DFT results

1. CoW₂ (#140): N12 lowest optical phonon at the zone centre (negative if imaginary) 66.26 cm⁻¹
2. RbCsN₃I (#90): r²SCAN density 3.729 g/cm³, mean distance to the nearest neighbour 2.300 Å, lattice constant a 6.437 Å, lattice constant c 8.325 Å, mean distance from Rb to its 4 nearest neighbours 3.168 Å, mean distance from Cs to its 4 nearest neighbours 3.239 Å
3. Ge-III, +3% biaxial strain parallel to (001): GFN1-xTB (tight binding) energy relative to the unstrained cell 16.63 meV/atom, mean in-plane stress, positive in tension 3.762 GPa
4. Sr2AgSb (R-3m): HSE calculated band gap 0.29 eV
5. PdCd (Pm-3m): r²SCAN (remark: doubtful) mean Fermi velocity 8.364 10⁵ m/s
6. Nb4TaC2N3 (P-6m2): GGA-PBEsol elastic constant C33 814.6 GPa, elastic constant C44 158.7 GPa, Poisson's ratio (Hill average) 0.249, longitudinal speed of sound in a polycrystal 7.816 km/s, transverse speed of sound in a polycrystal 4.518 km/s, elastic Debye temperature 673.5 K
7. MgZnPb2Br8 (C2/m): LDA calculated band gap 2.33 eV
8. Pd₆TaMg (#123): optB86b-vdW density of states within about 0.2 eV of the Fermi level 0.454 states/eV per atom